We ran DFT-PBE on CdSnSSe [P4/mmm] and found that its volume is 24.2 Å³ per atom.